Simulation summary

Task: estimate the HSE06 ΔSCF on r2SCAN+rVV10 geometries result for a Si atom (in C2H7O3Si; bonded to 3 O, and to O of the surface) of the adsorbed product of the step O-Si(nPr)(OMe)2* + H2O → O-Si(OH)(OMe)2* + C3H8 (earlier: Si(nPr)(OMe)3 binds at O-H and loses OMe as MeOH) on α-cristobalite SiO2(101) with 4.9 single silanols per nm² (coverage 0.61 per nm²) (remark: its lab check passed, but had no case like this; the product may have lower forms).
Answer: EB(Si 2p3/2) (adsorbate-free surface E_vac = 0, calibrated to one experimental line) 108.40 eV and Si 2p3/2 core-level shift with respect to the substrate line -0.29 eV